Simulation summary

PBEsol ΔSCF on r²SCAN+rVV10 geometries gives a surface Al atom (bonded to 3 O, and to Cl of the adsorbate; 0.4 Å above the adsorbate-free surface's top heavy atom; one of 3 alike) beside the adsorbed product of the step MoCl5 → MoCl4* + Cl* on clean (0001) face of Al2O3 in the alpha phase (surface concentration Γ = 0.73 nm⁻²) (remark: its lab check passed, but had no case like this; the product may have lower forms) a core-level Al 2p3/2 binding-energy shift (relative to the substrate's own line) of 0.35 eV. r²SCAN ΔSCF on r²SCAN+rVV10 geometries predicts that a surface Al atom (bonded to 3 N, and to C of the adsorbate; 0.2 Å above the adsorbate-free surface's top heavy atom) beside reacted SiHMe3 (split into C2H7Si (on Al and N) and CH3 (on Al)) on clean AlN(10-10) (surface concentration Γ = 1.08 nm⁻²) (remark: its lab check passed, but had no case like this; other products may be lower) has a core-level Al 2p3/2 binding-energy shift (relative to the substrate's own line) of 0.38 eV, an initial-state part of the Al 2p3/2 shift (relative to the substrate's own line) of 0.20 eV and a final-state (screening) part of the Al 2p3/2 shift (relative to the substrate's own line) of 0.18 eV. r²SCAN ΔSCF on r²SCAN+rVV10 geometries gives an Al atom (bonded to C and 2 Cl, and to 2 Ru and Al of the surface) of intact adsorbed AlMeCl2 on bare RuAl(110) (coverage 1.00 per nm²) (remark: its lab check passed, but had no case like this; at best metastable, as a reacted form is lower) a core-level Al 2p3/2 binding-energy shift (relative to the substrate's own line) of 1.60 eV, an initial-state part of the Al 2p3/2 shift (relative to the substrate's own line) of 1.07 eV and a final-state (screening) part of the Al 2p3/2 shift (relative to the substrate's own line) of 0.53 eV. r²SCAN ΔSCF on r²SCAN+rVV10 geometries predicts that a surface Al atom (bonded to 6 Ni and 4 Al, and to S of the adsorbate; level with the adsorbate-free surface's top heavy atom; one of 2 alike) beside adsorbed atomic S on clean NiAl(110) (surface concentration Γ = 1.08 nm⁻²) (remark: its lab check passed, but had no case like this) has a core-level Al 2p3/2 binding-energy shift (relative to the substrate's own line) of 0.35 eV, an initial-state part of the Al 2p3/2 shift (relative to the substrate's own line) of 0.52 eV and a final-state (screening) part of the Al 2p3/2 shift (relative to the substrate's own line) of -0.17 eV. r²SCAN ΔSCF on r²SCAN+rVV10 geometries gives an Al atom (bonded to 3 C, and to O of the surface) of intact adsorbed AlMe3 on amorphous InGaZnO4 with 6.9 OH per nm² (coverage 0.86 per nm²) (remark: not checked against measurements; one small patch, and a learned potential made the glass; the surface is metastable, as it has a lower form; at best metastable, as a reacted form is lower) a core-level Al 2p3/2 binding-energy shift (relative to Al bonded to 3 C in gaseous AlMe3) of -2.34 eV, an initial-state part of the Al 2p3/2 shift (relative to Al bonded to 3 C in gaseous AlMe3) of -1.15 eV and a final-state (screening) part of the Al 2p3/2 shift (relative to Al bonded to 3 C in gaseous AlMe3) of -1.19 eV. r²SCAN ΔSCF on r²SCAN+rVV10 geometries gives an Al atom (in AlCl3; bonded to 3 Cl, and to O of the surface; one of 2 alike) of reacted Al2Cl6 (split into 2 × AlCl3 (on O)) on α-cristobalite SiO2(101) with 4.9 single silanols per nm² (coverage 0.61 per nm²) (remark: not checked against measurements; other products may be lower) a core-level Al 2p3/2 binding-energy shift (relative to Al bonded to 4 Cl in gaseous Al2Cl6) of -1.84 eV, an initial-state part of the Al 2p3/2 shift (relative to Al bonded to 4 Cl in gaseous Al2Cl6) of -1.32 eV and a final-state (screening) part of the Al 2p3/2 shift (relative to Al bonded to 4 Cl in gaseous Al2Cl6) of -0.52 eV. RPBE ΔSCF on r²SCAN+rVV10 geometries gives an Al atom (bonded to C and Cl, and to 3 Rh of the surface) of intact adsorbed AlMe2Cl on uncovered (111) face of rhodium (surface concentration Γ = 1.01 nm⁻²) (remark: not checked against measurements; partly dissociated, with a bond stretched by over 18%; at best metastable, as a reacted form is lower) a core-level Al 2p3/2 binding-energy shift (relative to Al bonded to 2 C and Cl in gaseous AlMe2Cl, after adding the adsorbate-free surface's work function) of -2.53 eV. PBEsol ΔSCF on r²SCAN+rVV10 geometries predicts that an Al atom (bonded to H and 2 C, and to O of the surface) of intact adsorbed AlHMe2 on Si(100)-(2×1) slab with one OH at the same end of every dimer in a row and one H at the opposite end (surface concentration Γ = 0.85 nm⁻²) (remark: not checked against measurements) has a core-level Al 2p3/2 binding-energy shift (relative to Al bonded to H and 2 C in gaseous AlHMe2) of -2.74 eV. PBEsol ΔSCF on r²SCAN+rVV10 geometries predicts that an Al atom (bonded to 2 C and Cl, and to O of the surface) of intact adsorbed AlMe2Cl on 4H-SiC(0001), with one OH on each top Si atom (coverage 1.02 per nm²) (remark: not checked against measurements; an idealized termination) has a core-level Al 2p3/2 binding-energy shift (relative to Al bonded to 2 C and Cl in gaseous AlMe2Cl) of -2.38 eV.